Simulation summary

[r²SCAN] Li2AlGaI8 [C2], +1.5% uniaxial strain along [001]: cell volume per atom = 41.6 Å3/atom
[HSE] CaPdO₃ [#186], on the lattice of BaPdO3: average nearest-neighbor distance = 2.031 Å, average nearest-neighbor distance at the 9-coordinate Ca site = 2.865 Å